Computed values

- rhombohedral magnesium titanium chloride MgTiCl₆ [R3̄, rhombohedral]: an independent-particle absorption spectrum (r²SCAN+rVV10, shifted to G0W0's gap) birefringence at 230 nm 0.015, refractive index at 230 nm 1.41, calculated height of the onset of absorption above the band gap 0.10 eV
- triclinic As₈O₁₁ [P1, triclinic]: an independent-particle absorption spectrum (r²SCAN, shifted to G0W0's gap) birefringence at 230 nm 0.189, refractive index at 230 nm 2.27, calculated height of the onset of absorption above the band gap 0.03 eV